{"formula": "O3-NaScO2", "case": "-1.2% uniaxial strain along [0001]", "xc": "PBE", "mean transverse normal strain [%]": 0.140}
{"formula": "Cd4 Mg1 Se5", "sg": "No. 119", "xc": "vdW-DF-cx", "mean atomic volume [Å³/atom]": 28.4}